[WC] 1T-TaS2 in P-3m1, sheet, 2 layers: N(E) within ~0.2 eV of EF = 0.490 states/eV per atom